DFT results

clean TiN (100) facet, reaction LaCp3 → C15H14La* + H* (by C-H scission, on the surface's metal atoms; LaCp3 = tris(cyclopentadienyl)lanthanum) at a full inhibitor layer of aniline (bound by aniline → C6H6N* + ½ H2; 4.5 per nm²), less one molecule per cell,, 1.78 nm² cell, gas at 10 Pa by transition-state theory on r2SCAN+rVV10 (remark: not checked against measurements; other bonds change too; with estimated vibrations) -> log10 of the reverse rate constant in s⁻¹ (250 °C) 12.7
a-MoO3 with 4.1 OH/nm² (Mo native oxide model), reaction O-H* + Ru(EtCp)2 → O-Ru(EtCp)* + EtCpH (Ru(EtCp)2 = bis(ethylcyclopentadienyl)ruthenium) at a full inhibitor layer of butanethiol (bound by BuSH + OH* → C4H9S* + H2O; 4.1 per nm²), less one molecule per cell,, 1.46 nm² cell, gas at 10 Pa by transition-state theory on optB88-vdW//r2SCAN+rVV10 (remark: not checked against measurements; a spectator ligand has slipped on or left its metal; from a constrained structure, not a true saddle; its electronic state is in doubt; one patch of a glass that a learned potential made; other bonds change too; with estimated vibrations) -> log10 of the reverse rate constant in s⁻¹ (250 °C) 7.8
clean (111) surface of copper, reaction [C2H3O2]* + HfI4 → I* + [C2H3O2]HfI3* at a full inhibitor layer of acetic acid (bound by AcOH → C2H3O2* + ½ H2; 6.7 per nm²), 1.48 nm² cell, gas at 10 Pa by transition-state theory on rev-vdW-DF2//r2SCAN+rVV10 (remark: not checked against measurements; a product has no bond to the surface, and might desorb; from a constrained structure, not a true saddle; the top may be a constrained point on the way into the layer; with estimated vibrations) -> log10 of the reverse rate constant in s⁻¹ (250 °C) -2.7
clean (110) surface of tungsten, reaction C6H18NSi2* → CH2* + C5H16NSi2* at a full inhibitor layer of hexamethyldisilazane (bound by SiMe3(NHSiMe3) → Si2C6H18N* + ½ H2; 2.0 per nm²), 1.48 nm² cell by transition-state theory on rev-vdW-DF2//r2SCAN+rVV10 (remark: r2SCAN+rVV10 missed its lab check on layers' densities and losses; some of the layer's molecules broke further as it was packed; the products may lie far above their lowest places; with estimated vibrations) -> log10 of the reverse rate constant in s⁻¹ (250 °C) 10.2
a-HfO2 (6.7 OH/nm²), reaction [C6H6N]* + Hf(OiPr)4 → OiPr* + [C6H6N]Hf(OiPr)3 (Hf(OiPr)4 = tetraisopropoxohafnium) at a full inhibitor layer of aniline (bound by aniline + OH* → C6H6N* + H2O; 4.2 per nm²), 1.19 nm² cell, gas at 10 Pa by transition-state theory on optB88-vdW//r2SCAN+rVV10 (remark: not checked against measurements; from a constrained structure, not a true saddle; one patch of a glass that a learned potential made; with estimated vibrations) -> log10 of the reverse rate constant in s⁻¹ (250 °C) 2.4, log10 of the reaction probability per collision (250 °C) -12.7
clean (110) surface of molybdenum, reaction ZnEt2 → C4H9Zn* + H* (by C-H scission; ZnEt2 = diethylzinc) at a full inhibitor layer of butanethiol (bound by BuSH → C4H9S* + ½ H2; 5.9 per nm²), 1.54 nm² cell, gas at 10 Pa by transition-state theory on rev-vdW-DF2//r2SCAN+rVV10 (remark: not checked against measurements; from a constrained structure, not a true saddle; other bonds change too; the inhibitors move aside, over an unknown barrier; the top may be a constrained point on the way into the layer; with estimated vibrations) -> log10 of the reverse rate constant in s⁻¹ (250 °C) -2.0
a-Al2O3 (7.2 OH/nm²), reaction O-H* + Ru(C6H6)(chd) → O-Ru(C6H6)(chd·H)* (Ru(C6H6)(chd) = (benzene)(1,3-cyclohexadiene)ruthenium), 1.11 nm² cell, gas at 10 Pa by transition-state theory on r2SCAN+rVV10 (remark: this method missed its lab check on sticking probabilities; a lower path may exist; one patch of a glass that a learned potential made; other bonds change too; the slab has a lower form) -> log10 of the reverse rate constant in s⁻¹ (250 °C) 3.6
bare Pt(111), reaction [C4H9S]* + MoCl5 → Cl* + [C4H9S]MoCl4 at a full inhibitor layer of butanethiol (bound by BuSH → C4H9S* + ½ H2; 5.4 per nm²), 1.67 nm² cell, gas at 10 Pa by transition-state theory on rev-vdW-DF2//r2SCAN+rVV10 (remark: not checked against measurements; a lower path may exist; each molecule is taken to wait as the bound ion; from a constrained structure, not a true saddle; its electronic state is in doubt; the top may be a constrained point on the way into the layer; with estimated vibrations) -> log10 of the reverse rate constant in s⁻¹ (400 °C) -2.5
a-Si3N4 with an areal density of 4.3 per nm² for NH2 and 4.3 per nm² for NH, reaction N-H* + HfCl4 → N-HfCl3* + HCl at a full inhibitor layer of (3-aminopropyl)triethoxysilane (bound by APTES → SiC9H22NO3* + H*; 1.7 per nm²), 1.16 nm² cell, gas at 10 Pa by transition-state theory on r2SCAN+rVV10 (remark: not checked against measurements; its edge-sharing tetrahedra may be unusually reactive; one patch of a glass that a learned potential made; other bonds change too; the reference layer relaxed to a lower form; the slab has a lower form; with estimated vibrations) -> log10 of the reverse rate constant in s⁻¹ (250 °C) 9.0, Arrhenius activation energy of desorption of the gaseous product (250 °C) 0.79 eV, log10 of the prefactor of desorption of the gaseous product in s⁻¹ (250 °C) 15.8, log10 of the rate constant of desorption of the gaseous product in s⁻¹ (250 °C) 8.2
wurtzite CoO(0001) with 5.7 bridging OH per nm² (a model of cobalt's native oxide), reaction O-H* + Hf(NMe2)4 → O-Hf(NMe2)3* + HNMe2 (Hf(NMe2)4 = tetrakis(dimethylamido)hafnium) at a full inhibitor layer of butylphosphonic acid (bound by BuPO3H2 → PC4H10O3* + H*; 2.8 per nm²), less one molecule per cell,, 1.40 nm² cell, gas at 10 Pa by transition-state theory on rev-vdW-DF2//r2SCAN+rVV10 (remark: not checked against measurements; a product has no bond to the surface, and might desorb; from a constrained structure, not a true saddle; the true top may be higher; this method nearly closes the oxide's gap; with estimated vibrations) -> log10 of the reverse rate constant in s⁻¹ (250 °C) 4.1
clean (0001) surface of ruthenium, reaction Ru(cymene)(chd) → C16H21Ru* + H* (by C-H scission; Ru(cymene)(chd) = (1,3-cyclohexadiene)(p-cymene)ruthenium) at a full inhibitor layer of bis(dimethylamino)dimethylsilane (bound by SiMe2(NMe2)2 → SiC6H17N2* + ½ H2; 1.9 per nm²), less one molecule per cell,, 1.57 nm² cell, gas at 10 Pa by transition-state theory on rev-vdW-DF2//r2SCAN+rVV10 (remark: not checked against measurements; a spectator ligand has slipped on or left its metal; from a constrained structure, not a true saddle; the top may be a constrained point on the way into the layer; with estimated vibrations) -> log10 of the reverse rate constant in s⁻¹ (250 °C) 1.0
clean (0001) surface of cobalt, reaction HfCp2Me2 → C12H15Hf* + H* (by C-H scission; HfCp2Me2 = bis(cyclopentadienyl)dimethylhafnium), 0.84 nm² cell, gas at 10 Pa by transition-state theory on rev-vdW-DF2//r2SCAN+rVV10 (remark: this method missed its lab check on sticking probabilities; crowded by its periodic images; other bonds change too) -> log10 of the reverse rate constant in s⁻¹ (250 °C) 7.1
OH-terminated a-WO3 (4.1 OH/nm²) as a model for tungsten native oxide, reaction C5H13O3Si* + H2 → C5H14O3Si + H* at a full inhibitor layer of trimethoxy(propyl)silane (bound by Si(nPr)(OMe)3 + H* → SiC5H13O2* + CH4O; 2.0 per nm²), 1.46 nm² cell, gas at 10 Pa by transition-state theory on rev-vdW-DF2//r2SCAN+rVV10 (remark: r2SCAN+rVV10 missed its lab check on layers' densities and losses; one patch of a glass that a learned potential made; the reference surface relaxed to a lower form) -> log10 of the reverse rate constant in s⁻¹ (250 °C) 8.8, log10 of the reaction probability per collision (250 °C) -22.3
model Ru native oxide: disordered RuO2 overlayer on Ru(0001), 3.8 OH per nm², reaction O-H* + MoO2Br2 → O-MoO2Br* + HBr, 1.57 nm² cell, gas at 10 Pa by transition-state theory on optB88-vdW//r2SCAN+rVV10 (remark: r2SCAN+rVV10 missed its lab check on sticking probabilities; its electronic state is in doubt; one patch of a glass that a learned potential made; the product isn't quite the equation's) -> log10 of the reverse rate constant in s⁻¹ (250 °C) 12.0
GaN(0001), with OH on three in four of the top Ga atoms and H2O on the rest, reaction O-H* + MoF6 → O-MoF5* + HF, 1.05 nm² cell, gas at 10 Pa by transition-state theory on optB88-vdW//r2SCAN+rVV10 (remark: r2SCAN+rVV10 missed its lab check on sticking probabilities; a higher saddle may lie on the way; the polar slab has an unscreened field; the slab has a lower form) -> log10 of the reverse rate constant in s⁻¹ (250 °C) 9.6, log10 of the reaction probability per collision (250 °C) 0.0
a-SiO2 (4.1 OH/nm²), reaction O-[C3H9Si]* + Ni(dmap)2 → O-Ni(dmap)* + [C3H9Si]dmap (Ni(dmap)2 = bis(1-dimethylamino-2-propoxo)nickel) at a full inhibitor layer of (dimethylamino)trimethylsilane (bound by SiMe3(NMe2) + H* → SiC3H9* + C2H7N; 2.8 per nm²), 1.45 nm² cell, gas at 10 Pa by transition-state theory on rev-vdW-DF2//r2SCAN+rVV10 (remark: not checked against measurements; a higher saddle may lie on the way; one patch of a glass that a learned potential made; the slab has a lower form; with estimated vibrations) -> log10 of the reverse rate constant in s⁻¹ (250 °C) 5.8, log10 of the reaction probability per collision (250 °C) -33.2